DFT results

SevenNet-l3i5 (machine-learned potential) run on Cu3Sn4 in C2/m (remark: without LO-TO splitting) finished: highest-frequency Γ mode without LO–TO splitting = 178 cm^-1
DFT-PBEsol run on Ag₂Zn in I4/mmm, +2.4% biaxial strain parallel to (100), zero out-of-plane strain (remark: without LO-TO splitting) finished: highest-frequency Γ mode without LO–TO splitting = 155 cm^-1